{"formula": "hydroxylated bixbyite In2O3(111) (3.4 bridging OH per nm²) with adsorbed SiHCl3", "case": "associative (non-dissociative) adsorption at 0.56 nm⁻²", "xc": "r2SCAN+rVV10", "shortest bond length between an Cl atom of the adsorbate and an In atom of the surface [Å]": 2.67, "shortest bond length between an Si atom of the adsorbate and an O atom of the surface [Å]": 1.68, "maximum change in Si–Cl bond length upon adsorption [Å]": 0.309, "maximum change in Si–H bond length upon adsorption [Å]": 0.035}